compound  system  theory  remark  ⁶⁷Zn NQCC (C_Q) [MHz]
amorphous InGaZnO4 (cooled at 270 K/ps)  Zn atom (bonded to 5 O; to 4 O without the defect; 3.49 Å from the defect) at an O vacancy holding one H (charge -1; as H on metal; the missing O was bonded to 1 In and 2 Ga; nearest metals Ga at 1.7 Å, Ga at 1.8 Å, In at 2.5 Å, Ga at 3.4 Å and Zn at 3.4 Å)  LAK on r2SCAN geometries  such values missed their lab check; a learned potential made the glass; metals trap two of the electrons, and in HSE06 such forms are almost never as stable as charge +1; includes a lasting rearrangement of the glass  20.4
non-crystalline In–Ga–Zn oxide with [In]:[Ga]:[Zn] = 5:1:6  Zn atom (bonded to 4 O at 1.91 to 2.07 Å), undefected host, quenched structure no. 2  LAK on r2SCAN geometries  such values missed their lab check; a learned potential made the glass  31.4
amorphous In-Ga-Zn oxide (In:Ga:Zn = 1:3:6)  Zn atom (bonded to 3 O and 1 H; to 4 O without the defect; 2.20 Å from the defect) at an O vacancy holding two H (charge 0; as two H on metals; the missing O was bonded to 1 In, 1 Ga and 2 Zn; nearest metals Ga at 1.8 Å, Zn at 1.8 Å, Zn at 2.5 Å, In at 2.9 Å and Zn at 3.5 Å)  HSE06 on r2SCAN geometries  such values missed their lab check; a learned potential made the glass; includes a lasting rearrangement of the glass  45.6
amorphous indium zinc oxide with an atomic In:Zn ratio of 1:3  Zn atom (bonded to 5 O at 2.00 to 2.15 Å), undefected host, quenched structure no. 4  r2SCAN with semicore states  such values missed their lab check; a learned potential made the glass  14.1
non-crystalline In–Ga–Zn oxide with [In]:[Ga]:[Zn] = 1:1:4  Zn atom (bonded to 3 O; to 4 O without the defect; 1.77 Å from the defect) at an O vacancy (charge 0; the missing O was bonded to 1 In, 1 Ga and 1 Zn; nearest metals In at 1.1 Å, Zn at 1.8 Å, Ga at 2.9 Å, Zn at 3.1 Å and Zn at 3.3 Å)  HSE06 on r2SCAN geometries  such values missed their lab check; a learned potential made the glass  22.0
amorphous In-Ga-Zn oxide (In:Ga:Zn = 4:2:3)  Zn atom (bonded to 5 O; 2.95 Å from the defect) at interstitial H (charge -1; as a hydroxyl; nearest metals In at 2.6 Å, In at 2.8 Å, Zn at 2.8 Å, In at 2.9 Å and Zn at 3.0 Å)  LAK on r2SCAN geometries  such values missed their lab check; a learned potential made the glass; it may ionize in a larger cell; metals trap two of the electrons, and in HSE06 such forms are almost never as stable as charge +1; the sign means little, as η is near 1  -11.8